Calculated properties

HSE03 predicts that Cr2NiAg (space group #123) has a magnetization M of 0.0 μB/atom.
DFT-HSE06 gives MnHgSSe (space group #156) (remark: not the ground state) a magnetization M of 1.2 μB/atom.
BEEF-vdW gives Co2Ni3Pt5Cu6 (space group #1) (P1 ordered phase, 47% dissimilar pairs) a magnetization M of 0.4 μB/atom.
LDA+U gives Rb2MgMnF6 (space group P4/mmm) (+1% biaxial strain in the (001) plane) (remark: not the ground state) a magnetization M of 0.5 μB/atom.
HSE03 gives VWS2Se2 (space group #164) a magnetization M of 0.2 μB/atom.
DFT-HSE06 gives Rb2LiCrI6 (space group #164) (-2.25% biaxial strain parallel to (0001)) a magnetization M of 0.3 μB/atom.
v2-sregTM predicts that Y2CoCu (space group #123) (remark: not the ground state) has a magnetization M of 0.2 μB/atom.
mBEEF predicts that TaNi7 (space group #139) (lattice fixed to that of TaPd7) has a magnetization M of 0.4 μB/atom.